TiAl (P2/m) (+1.5% shear strain between [001] and [010]) was studied in rev-vdW-DF2, where its electronic density of states near the Fermi level (within about 0.2 eV) equals 0.699 states/eV per atom.

Nb2O8VW (Pm) was studied in DFT-PBEsol, where its ⟨d⟩ from the Nb site to its 6 NNs equals 2.033 angstrom.

Cd2HgZnTe4 (P3m1) (P3m1 order with 30% unlike pairs) was studied in DFT-PBEsol, where its volume equals 32.7 Å3/atom.

Within DFT-PBEsol, yavapaiite-type BaGeP2O8 (C2/m) is found to have a calculated density of 4.235 g/cm³, an average nearest-neighbor distance ⟨dNN⟩ of 1.668 angstrom, a lattice parameter a of 7.991 angstrom, a lattice parameter b of 5.100 angstrom, a lattice parameter c of 7.724 angstrom and a conventional unit cell angle β of 94.97 °.